{"formula": "SrPdGa3", "sg": "Cmcm", "xc": "r2SCAN, for the best-conducting or the mean polarisation", "lowest plasmon resonance energy (max-conductivity or avg. polarization) [eV]": 12.49}
{"formula": "Zr5O2N", "sg": "C2/c", "case": "(100) surface", "xc": "r2SCAN", "E_surf [J m-2]": 1.9}
{"formula": "monoclinic CuCdGaS3", "sg": "Cc", "xc": "r2SCAN+rVV10", "E_f [eV atom⁻¹]": -0.7}
{"formula": "triclinic Ag5Au4Sn", "sg": "P-1", "xc": "r2SCAN with the coupling to phonons", "r2SCAN Sommerfeld coefficient [mJ/(mol K²)]": 8.64}
{"formula": "La2In3Bi3", "sg": "Pmmm", "case": "(112) surface", "xc": "r2SCAN+rVV10", "electron work function [eV]": 3.8}
{"formula": "orthorhombic Ti3WMo2B4", "sg": "Amm2", "xc": "r2SCAN", "mean atomic volume [A^3/atom]": 11}
{"formula": "orthorhombic bromine trifluoride (010)", "sg": "Cmc2_1", "xc": "r2SCAN+rVV10", "E_surf [J m-2]": 0.2}
{"formula": "cubic V6PdGa", "sg": "Pm-3", "case": "without spin polarization", "xc": "r2SCAN", "modulus of elasticity in shear [GPa]": 84.2, "elastic modulus [GPa]": 221}
{"formula": "monoclinic LuWO4", "sg": "P2/c", "xc": "HSE06, on the structure from r2SCAN+U, of the electrons alone, at long wavelengths", "birefringence magnitude": 0.089, "refractive index": 2.146}
{"formula": "orthorhombic Pt2RhGe", "sg": "Fmmm", "xc": "G0W0 from r2SCAN", "G0W0 electron lifetime at 2 eV [fs]": 6.6, "single-shot GW inelastic MFP of excited electrons at 2 eV [nm]": 4.0, "single-shot GW inelastic MFP of excited electrons at 5 eV [nm]": 2.0, "G0W0 hole lifetime at 2 eV [fs]": 3.9, "inelastic scattering length of holes at 2 eV in the G0W0 approximation [nm]": 0.9}
{"formula": "monoclinic SrLaZnRuO6", "sg": "Pc", "xc": "r2SCAN", "ρ [g/cc]": 6.56, "energy relative to competing phases [meV per atom]": -12, "crystal binding energy relative to isolated atoms [eV atom⁻¹]": 5.43}
{"formula": "orthorhombic potassium metaarsenate", "sg": "P2_12_12_1", "xc": "r2SCAN", "bulk modulus K [GPa]": 23}